DFT results

Crystal	Space group	Functional	Result
Mg2TaPt3Sb3	Cc, monoclinic	r2SCAN shifted to the HSE06 gap	refractive index for 589 nm light polarised at an angle of 11° to the a-axis 4.31; index of refraction along b at a wavelength of 589 nm 4.45; index of refraction at 589 nm for light polarized 31° from the c-axis 4.57
Tl3Sc(AsO4)2	P-3m1, trigonal	r2SCAN shifted to the HSE06 gap	ordinary-ray index of refraction at a wavelength of 589 nm 2.11; refractive index along the c axis at 589 nm 2.09